{"compound": "pristine cobalt (0001) substrate", "system": "C atom (in CH3Al; bonded to 3 H and Al) of reacted AlMe3 (split into CH3Al (on Co) and 2 × CH3 (on Co)), surface coverage 1.19 nm⁻²", "method": "RPBE ΔSCF on r²SCAN+rVV10 geometries", "remark": "its lab check passed, but had no case like this; other products may be lower; the hole is probably overscreened in this small cell", "core-level C 1s binding energy (from the Fermi level, calibrated to one measured line) [eV]": 283.85}